First-principles data

* NaPu2Te3 [Immm]: r2SCAN+rVV10 volume 32.5 Å³/atom
* Cs4Hg2PbSn [Amm2]: r²SCAN volume 47.3 Å³/atom
* Y3Fe4CmO12 [Pm]: r2SCAN+U volume 11.4 Å³/atom
* Hf5SnGe2 [I4/mcm]: r²SCAN volume 19.9 Å³/atom